First-principles data

## AlGeTe3 (space group P-31m)
r²SCAN with spin-orbit coupling results
signed inversion gap at the r2SCAN level (positive if normal, negative if inverted): 1.28 eV

## ThH2I2 (space group R-3m)
r²SCAN with spin-orbit coupling results
signed inversion gap at the r2SCAN level (positive if normal, negative if inverted): 2.30 eV

## As3Te2S (space group P-3m1)
r²SCAN with spin-orbit coupling results
signed inversion gap at the r2SCAN level (positive if normal, negative if inverted): -0.25 eV

## Ni4Au2Si7 (space group C2/m)
r²SCAN with spin-orbit coupling results
signed inversion gap at the r2SCAN level (positive if normal, negative if inverted): -0.39 eV

## In2GeSe (space group I-42d)
r²SCAN with spin-orbit coupling results
signed inversion gap at the r2SCAN level (positive if normal, negative if inverted): 0.17 eV

## ordered InAs0.75P0.25 (space group P-43m)
r²SCAN with spin-orbit coupling results
signed inversion gap at the r2SCAN level (positive if normal, negative if inverted): 0.29 eV

## rock salt LaAs
r²SCAN with spin-orbit coupling results
signed inversion gap at the r2SCAN level (positive if normal, negative if inverted): 0.27 eV

## MgSnSb2 (space group I-42d)
r²SCAN with spin-orbit coupling results
signed inversion gap at the r2SCAN level (positive if normal, negative if inverted): 0.63 eV